Calculated properties

Q: What does r2SCAN+rVV10 give for a vacuum-separated Hf0.5Zr0.5O2 (110) slab containing 12 cation planes and constructed from the tetragonal structure (space group P42/nmc) (clean slab, Hf and Zr on alternating planes, indexed to a 3.6 × 3.6 × 5.2 Å bulk cell) (remark: not checked against measurements; it may have no barrier to the lower form; only metastable)?
A: The mean cation Bader charge in cation layer 7 (counted from the face with the higher vacuum level) is 2.67 e, the mean cation Bader charge in cation layer 8 (counted from the face with the higher vacuum level) is 2.68 e, the mean cation Bader charge in cation layer 9 (counted from the face with the higher vacuum level) is 2.67 e, the mean cation Bader charge in cation layer 10 (counted from the face with the higher vacuum level) is 2.67 e, the mean cation Bader charge in cation layer 11 (counted from the face with the higher vacuum level) is 2.66 e and the mean cation Bader charge in cation layer 12 (counted from the face with the higher vacuum level) is 2.60 e.

Q: What does r2SCAN+rVV10 give for an isolated slab with 12 metal-atom layers built from bulk ferroelectric Pca21 HfO2 in the (001) orientation (polar axis [001], no adsorbates, faces labeled by the initial (as-cut) polarization direction) (remark: not checked against measurements; the film left that phase as it relaxed, and what it became depends on the search; the phase may yet survive in DFT; a lower form may have been missed)?
A: The mean cation Bader charge in cation layer 7 (counted from the polarization's positive face) is 2.65 e, the mean cation Bader charge in cation layer 8 (counted from the polarization's positive face) is 2.65 e, the mean cation Bader charge in cation layer 9 (counted from the polarization's positive face) is 2.65 e, the mean cation Bader charge in cation layer 10 (counted from the polarization's positive face) is 2.65 e, the mean cation Bader charge in cation layer 11 (counted from the polarization's positive face) is 2.63 e and the mean cation Bader charge in cation layer 12 (counted from the polarization's positive face) is 2.58 e.